DFT results

We ran optB88-vdW on the (110) surface plane of V₂NbTa₂C₅ (I4/mmm, #139) (slab thickness = 8.7 Å) and found that its computed band gap is 0.0 eV.
When neutral Ca on the Y site in CaYAgCu (F-43m, #216) (32 atoms/cell) is calculated with GGA-PBEsol, the density of states within about 0.4 eV of the Fermi level is 0.686 states/eV per atom.
We ran r2SCAN50 on Sc₅AlN₆ (Cmmm, #65) and found that its computed widest gap near the Fermi level is 4.003 eV and its computed gap between filled and empty levels is 4.003 eV.
When the (11-20) surface of KPF6 (R-3) (14.6 Å film) is calculated with PBEsol+D3, the computed band gap is 7.5 eV.